With HSE06, we obtain for V_O near the orthorhombic HfO2(100)/amorphous SiO2 interface (1.8 Å into the orthorhombic HfO2 from interface 1, at a site bonded to 3 Hf) (remark: one site in one model; a metastable level; the defect moves or rebonds away from this site; this method missed its lab check; includes rebonding) an ε_vert(+1 → +2) − E_VBM(orthorhombic HfO2) of 2.06 eV and a ΔQ = (Σ mi ΔR_i²)^½ between charge states +2 and +1 of 16.4 amu^½ Å. With HSE06, we obtain for V_O near the orthorhombic HfO2(100)/amorphous Al2O3 interface (2.8 Å into the orthorhombic HfO2 from interface 2, at a site bonded to 4 Hf) (remark: one site in one model; a metastable level; this method missed its lab check) an ε_vert(+1 → 0) − E_VBM(orthorhombic HfO2) of 4.81 eV, an energy gained by relaxing the defect in charge state 0 from the geometry of charge state +1 of 1.10 eV, an ε_vert(0 → +1) − E_VBM(orthorhombic HfO2) of 2.60 eV, an energy gained by relaxing the defect in charge state +1 from the geometry of charge state 0 of 1.11 eV and a ΔQ = (Σ mi ΔR_i²)^½ between charge states +1 and 0 of 3.8 amu^½ Å.